{"compound": "adsorbed Ti(C₂H₄)Cl₃ on the Al-terminated γ-TiAl(110) surface", "method": "rev-vdW-DF2", "smallest bond length between Ti of the adsorbate and Al of the surface [Å]": 2.71, "nearest-neighbour distance from adsorbate Ti to surface Ti [Å]": 2.74, "smallest bond length between C of the adsorbate and Al of the surface [Å]": 2.06, "smallest bond length between Cl of the adsorbate and Al of the surface [Å]": 2.33, "adsorbate Ti–C bond length [Å]": 2.38, "C-C bond length of the adsorbed species [Å]": 1.53}